{"compound": "Ti₃Nb₂WN₆", "space_group": "Cmmm, No. 65", "method": "PET-OMat-S (machine-learned potential)", "remark": "without LO-TO splitting", "ω_max(Γ) [cm-1]": 622}
{"compound": "orthorhombic SiS2", "space_group": "Ibam", "system": "at 8 GPa", "method": "revPBE+D3(BJ)", "calculated E_g^dir [eV]": 2.512}
{"compound": "Cu₃AsS₄", "space_group": "Pmn2₁, No. 31", "observed": "formation enthalpy -179 kJ/mol (enargite, 298.15 K)", "method": "PBEsol+D3(BJ)", "formation energy from the elements [eV atom⁻¹]": -0.3}
{"compound": "AgMnSi₂O₆", "space_group": "C2/c, No. 15", "method": "PBE+U", "average volume per atom [Å3/atom]": 12}
{"compound": "Cr4N", "space_group": "P-43m", "method": "DFT-PBEsol", "near-Fermi-level density of states (DOS, window half-width ≈ 0.2 eV) [states/eV per atom]": 1.552}
{"compound": "Ti2TaAlC2", "space_group": "P63/mmc", "system": "-1.2% biaxial strain in the (0001) plane", "method": "DFT-PBEsol", "strain component in the direction normal to (0001) [%]": 0.852}
{"compound": "CsLaAl₂Ge₂", "space_group": "Pmm2, No. 25", "system": "(001) plane strained biaxially by +2.4%, remaining dimensions unchanged", "method": "DFT-PBE", "near-Fermi-level density of states (DOS, window half-width ≈ 0.2 eV) [states/eV per atom]": 0.593, "mean in-plane normal stress in the tension-positive convention [GPa]": 2.125}
{"compound": "FePtNi2", "space_group": "P4mm", "method": "WC", "remark": "doubtful: it includes the strain energy of another functional's geometry", "formation energy from the elements [eV atom⁻¹]": 0.0}
{"compound": "ordered Sn₀.₆₂₅Si₀.₃₇₅", "space_group": "P-43m, No. 215", "method": "DFT (LDA)", "remark": "doubtful: so small a gap may close between the k-points", "calculated energy gap [eV]": 0.1}
{"compound": "YSc2InN4", "space_group": "P2/m", "system": "+1.5% shear strain between [100] and [010]", "method": "DFT-HSE06", "calculated energy gap [eV]": 1.8}
{"compound": "ordered NbW₀.₅Mo₁.₅", "space_group": "Cmm2, No. 35", "system": "-2% isotropic strain within the (001) plane", "method": "DFT (LDA)", "near-Fermi-level density of states (DOS, window half-width ≈ 0.2 eV) [states/eV per atom]": 0.511}
{"compound": "Pb2GaVO6", "space_group": "Pmm2", "method": "DFT-PBEsol", "orientationally averaged effective hole mass (harmonic average) [mₑ]": 0.555}
{"compound": "ordered Na₀.₅Li₂.₅Bi", "space_group": "P3m1, No. 156", "method": "DFT-HSE06", "calculated E_g^dir [eV]": 1.067}
{"compound": "ordered Ga₀.₅Al₀.₅N", "space_group": "P3m1, No. 156", "system": "-1.6% isotropic strain within the (10-10) plane", "method": "DFT-PBE", "length of lattice vector c [Å]": 15.19, "mass density [g/cm3]": 4.719, "mean nearest-neighbour (NN) spacing [Å]": 1.909, "shortest Al–neighbor distance in the first coordination shell [Å]": 1.890, "distance from aluminum to the furthest atom in its first coordination sphere [Å]": 1.919, "strain component in the direction normal to (10-10) [%]": 0.990}
{"compound": "alpha-Ge₃N₄", "system": "(0001) plane strained biaxially by +1%, remaining dimensions unchanged", "method": "DFT (LDA)", "calculated energy gap [eV]": 2.2}
{"compound": "ReNi₄", "space_group": "I4/m, No. 87", "method": "MACE-MPA-0 (machine-learned potential)", "Voigt–Reuss–Hill shear modulus [GPa]": 123.7, "polycrystalline Young's modulus (Hill) [GPa]": 319.4, "c11 [GPa]": 377.0, "c12 [GPa]": 178.6, "c13 [GPa]": 202.3, "c33 [GPa]": 380.6}